Calculated properties

Compound; Symmetry; Theory; Remark; Result
V4CrMn5; P4/mmm, No. 123; r2SCAN; -; DOS(E_F) 0.55 per eV per atom
NaSrTbCl6; P-31c; r2SCAN+rVV10 shifted to the HSE06 gap; 4f levels left out; "direct absorption onset at α = 1 μm⁻¹ 6.76 eV; calculated absorption onset energy minus bandgap 0.19 eV; direct absorption onset at α = 10 μm⁻¹ 6.84 eV; direct-transition absorption coefficient α(589 nm) 0.00 per μm; ideal solar cell efficiency for a 0.5 μm thick absorber with direct absorption only 0.0 %"